First-principles data

1. H_O defect, a single H in place of O, in a-InGaZnO4, average of 4 sites, each surrounded by 3 In + 1 Ga: HSE06 (remark: a learned potential made the glass; not checked against measurements) H incorporation energy per atom in the vacancy, referenced to H2 gas, charge 0 when empty and +1 when filled, Fermi level at the CBM (negative is favorable) -0.48 eV, H incorporation energy per atom in the vacancy, referenced to H2 gas, charge +2 when empty and +1 when filled, Fermi level at the CBM (negative is favorable) -0.23 eV
2. O vacancy capturing one H in amorphous In-Zn-O (In:Zn = 2:1), average of 5 sites, each surrounded by 3 In + 1 Zn: HSE06 (remark: a learned potential made the glass; not checked against measurements) H incorporation energy per atom in the vacancy, referenced to H2 gas, charge 0 when empty and +1 when filled, Fermi level at the CBM (negative is favorable) -1.10 eV
3. one H atom captured in an O vacancy in a-InGaZnO_x (In:Ga:Zn = 3:2:1), average of 3 sites, each surrounded by 3 In + 1 Ga: HSE06 (remark: a learned potential made the glass; not checked against measurements) H incorporation energy per atom in the vacancy, referenced to H2 gas, charge +2 when empty and +1 when filled, Fermi level at the CBM (negative is favorable) -0.23 eV
4. one H atom captured in an O vacancy in a-InGaZnO_x (In:Ga:Zn = 5:1:3), mean across sites: r2SCAN (remark: a learned potential made the glass; not checked against measurements) H incorporation energy per atom in the vacancy, referenced to H2 gas, charge 0 when empty and +1 when filled, Fermi level at the CBM (negative is favorable) -0.79 eV, H incorporation energy per atom in the vacancy, referenced to H2 gas, charge +2 when empty and +1 when filled, Fermi level at the CBM (negative is favorable) 0.02 eV
5. one H atom captured in an O vacancy in a-InGaZnO_x (In:Ga:Zn = 4:1:1), mean across sites: DD-PBE0 (remark: a learned potential made the glass; not checked against measurements) H incorporation energy per atom in the vacancy, referenced to H2 gas, charge 0 when empty and +1 when filled, Fermi level at the CBM (negative is favorable) -0.30 eV, H incorporation energy per atom in the vacancy, referenced to H2 gas, charge +2 when empty and +1 when filled, Fermi level at the CBM (negative is favorable) -0.23 eV
6. an O vacancy holding one H in amorphous Ga-Zn oxide (Ga:Zn = 5:1), mean over sites: r2SCAN (remark: a learned potential made the glass; not checked against measurements) H incorporation energy per atom in the vacancy, referenced to H2 gas, charge 0 when empty and +1 when filled, Fermi level at the CBM (negative is favorable) 0.16 eV, H incorporation energy per atom in the vacancy, referenced to H2 gas, charge +2 when empty and +1 when filled, Fermi level at the CBM (negative is favorable) -0.82 eV
7. an O vacancy holding two H in amorphous In-Zn oxide (In:Zn = 1:1), mean over sites: DD-PBE0 (remark: a learned potential made the glass; not checked against measurements) H incorporation energy per atom in the vacancy, referenced to H2 gas, charge 0 when empty and 0 when filled, Fermi level at the CBM (negative is favorable) 0.32 eV, H incorporation energy per atom in the vacancy, referenced to H2 gas, charge +2 when empty and 0 when filled, Fermi level at the CBM (negative is favorable) 0.31 eV
8. an O vacancy holding one H in amorphous In-Ga oxide (In:Ga = 1:1), mean over 7 sites with 1 In + 2 Ga around the site: HSE06 (remark: a learned potential made the glass; not checked against measurements) H incorporation energy per atom in the vacancy, referenced to H2 gas, charge 0 when empty and +1 when filled, Fermi level at the CBM (negative is favorable) -0.29 eV
9. an O vacancy holding one H in amorphous In-Ga-Zn oxide (In:Ga:Zn = 2:1:1), mean over sites: DD-PBE0 (remark: a learned potential made the glass; not checked against measurements) H incorporation energy per atom in the vacancy, referenced to H2 gas, charge 0 when empty and +1 when filled, Fermi level at the CBM (negative is favorable) -0.11 eV, H incorporation energy per atom in the vacancy, referenced to H2 gas, charge +2 when empty and +1 when filled, Fermi level at the CBM (negative is favorable) -0.84 eV
10. one H atom captured in an O vacancy in a-InGaZnO_x (In:Ga:Zn = 2:1:3), mean across sites: HSE06 (remark: a learned potential made the glass; not checked against measurements) H incorporation energy per atom in the vacancy, referenced to H2 gas, charge 0 when empty and +1 when filled, Fermi level at the CBM (negative is favorable) -0.49 eV, H incorporation energy per atom in the vacancy, referenced to H2 gas, charge +2 when empty and +1 when filled, Fermi level at the CBM (negative is favorable) -0.41 eV
11. an O vacancy holding one H in amorphous In-Ga-Zn oxide (In:Ga:Zn = 1:4:1), mean over 3 sites with 2 Ga + 1 Zn around the site: HSE06 (remark: a learned potential made the glass; not checked against measurements) H incorporation energy per atom in the vacancy, referenced to H2 gas, charge 0 when empty and +1 when filled, Fermi level at the CBM (negative is favorable) 0.15 eV, H incorporation energy per atom in the vacancy, referenced to H2 gas, charge +2 when empty and +1 when filled, Fermi level at the CBM (negative is favorable) -0.82 eV
12. one H atom captured in an O vacancy in a-InGaZnO_x (In:Ga:Zn = 1:3:2), mean across sites: HSE06 (remark: a learned potential made the glass; not checked against measurements) H incorporation energy per atom in the vacancy, referenced to H2 gas, charge 0 when empty and +1 when filled, Fermi level at the CBM (negative is favorable) 0.03 eV, H incorporation energy per atom in the vacancy, referenced to H2 gas, charge +2 when empty and +1 when filled, Fermi level at the CBM (negative is favorable) -0.75 eV
13. two H trapped at one O vacancy in amorphous In–Ga–Zn–O with an In:Ga:Zn cation ratio of 1:2:1, mean across sites: HISS (remark: a learned potential made the glass; not checked against measurements) H incorporation energy per atom in the vacancy, referenced to H2 gas, charge 0 when empty and 0 when filled, Fermi level at the CBM (negative is favorable) 0.04 eV, H incorporation energy per atom in the vacancy, referenced to H2 gas, charge +2 when empty and 0 when filled, Fermi level at the CBM (negative is favorable) -0.53 eV
14. an O vacancy holding one H in amorphous In-Ga-Zn oxide (In:Ga:Zn = 3:1:1), mean over 3 sites with 2 In + 1 Ga + 1 Zn around the site: HSE06 (remark: a learned potential made the glass; not checked against measurements) H incorporation energy per atom in the vacancy, referenced to H2 gas, charge 0 when empty and +1 when filled, Fermi level at the CBM (negative is favorable) -1.06 eV
15. O vacancy binding two H atoms in amorphous Ga-Zn-O (Ga:Zn = 1:5), mean across sites: HSE06 (relaxed in HSE06) (remark: a learned potential made the glass; not checked against measurements) H incorporation energy per atom in the vacancy, referenced to H2 gas, charge 0 when empty and 0 when filled, Fermi level at the CBM (negative is favorable) -0.02 eV, H incorporation energy per atom in the vacancy, referenced to H2 gas, charge +2 when empty and 0 when filled, Fermi level at the CBM (negative is favorable) -0.47 eV
16. two H trapped at one O vacancy in amorphous In–Ga–Zn–O with an In:Ga:Zn cation ratio of 10:1:1, mean across sites: DD-PBE0 (remark: a learned potential made the glass; not checked against measurements) H incorporation energy per atom in the vacancy, referenced to H2 gas, charge 0 when empty and 0 when filled, Fermi level at the CBM (negative is favorable) 0.25 eV, H incorporation energy per atom in the vacancy, referenced to H2 gas, charge +2 when empty and 0 when filled, Fermi level at the CBM (negative is favorable) 0.19 eV